| Crystal | Symmetry | Case | Functional | Result |
|---|---|---|---|---|
| trigonal In6SbAs2P3 | P31m, no. 157 | -2% biaxial strain in the (0001) plane | GGA-PBE | strain along the (0001) plane normal 1.064 % |
| MoSe2 (molybdenum diselenide) | - | 2D sheet, -0.5% biaxial strain in its plane | HSE06@PBE | ionization potential (IP) 5.39 eV |